Simulation summary

Co2Pt3 [R-3m]; r2SCAN; bulk modulus 231 GPa
Ta2Fe3Ge [P63/mmc]; r2SCAN+rVV10; volume 13 Å³/atom
Mg16SeS15 [I-43m]; r2SCANh; energy of formation -1.7 eV/atom
Li2CdSnSe4 [Pna21]; r2SCAN+rVV10; net moment 0.0 μB/atom
silver(I) molybdate (Ag2MoO4) [P-1]; r2SCAN; density 6.26 g/cm³; energy above competing phases 18 meV/atom; cohesive energy 4.54 eV/atom; vs measured: Ag2MoO4 (Fd-3m): density 6.18 g/cm³
Na2SnSe3 [P21/c]; DD-r2SCANH with spin-orbit coupling; calculated band gap 2.8 eV
vanadium aluminium carbide MAX phase(0001); the study of adsorption in the RPA (on RPBE's orbitals and structures); energy of CO on one atom less that at its best other site, in the RPA 0.53 eV
In3GaP4 [I-42m]; r2SCAN+rVV10; bulk modulus 75 GPa
MgHgZn2Se4 [I-4]; r2SCAN; shear modulus 21 GPa; Young's modulus 57 GPa
Hf6Zr3N(0001) [P63/mcm]; r2SCAN; surface energy 1.9 J/m2
BaCr2As2 [I4/mmm]; r2SCAN; elongation of the equilibrium shape 1; flatness of the equilibrium shape 1.41; mean surface energy of the equilibrium shape 0.78 J/m²; formation energy of a 5 nm particle -0.597 eV per atom; sphericity of the equilibrium shape 0.90; share of the equilibrium shape on {001} 8.9 %
Ca3NF3 [Pm-3m]; r2SCAN+rVV10; net moment 0.0 μB/atom
Mg3Ga2Ge3 [Pnma]; r2SCAN; volume 19 Å³/atom
HgCdTeSe [Cc]; r2SCAN+rVV10; energy of formation -0.4 eV/atom
ThB2O5 [C2/c]; r2SCAN; elongation of the equilibrium shape 1.1; flatness of the equilibrium shape 1.25; share of the equilibrium shape on its main form of face 32 %; mean surface energy of the equilibrium shape 0.74 J/m²; formation energy of a 5 nm particle -3.095 eV per atom; sphericity of the equilibrium shape 0.85
Ca2CdP2(0 1 1) [Cmc21]; r2SCAN+rVV10 (remark: may be polar); surface energy 1.0 J/m2